Crystal  Symmetry  Case  Theory  avg. distance from Fe to its 9 NNs [Å]
Hf2Zr2FeCoNi2  Amm2  2 + 2 superlattice  r2SCAN meta-GGA  2.665